Simulation summary

[r²SCAN] SnCdSSe (space group R3m, No. 160), two-dimensional (2D) nanosheet, 3-layer stack: calculated VBM–CBM gap = 0.6 eV
[GGA-PBE] PtNiTe2 (space group P-3m1), (10-10) surface, 14.5 Å film: calculated VBM–CBM gap = 0.0 eV
[GGA-PBE] CdAs, film with its surfaces parallel to the (010) planes, slab thickness of about 8 Å: CBM depth below vacuum = 3.9 eV
[GGA-PBEsol] ZrSiS(100) surface (space group P4/nmm, No. 129), 8.8 Å thick: surface energy σ = 1.8 J m-2
[MACE-MPA-0 (machine-learned potential)] TaFe2 (space group Fd-3m), Nb substituting for Ta, 1 in 8: energy of substitution = 0.2 eV
[GGA-PBEsol] InAl2P2As (space group P3m1), Se substituting for P (next to 1 Al and 3 In), 1 in 8: a-axis length = 4.025 Å, length of lattice vector c = 9.872 Å, ⟨dNN⟩ (dopant site, 4-fold coordination) = 2.631 Å, relative variation of the volume per atom = 0.936 %
[AM05] ordered Hf0.5Ti0.5Ge(010) surface (space group Amm2, No. 38), 3.8 Å thick: electronic density of states near the Fermi level (within about 0.2 eV) = 1.083 states/eV per atom
[GGA-PBE] MgCd2Te3(11-20) surface (space group P3m1, No. 156), 9.3 Å thick: average nearest-neighbor distance = 2.788 Å, separation of the film's two opposite outermost atomic planes = 7.477 Å, min. internuclear distance = 2.761 Å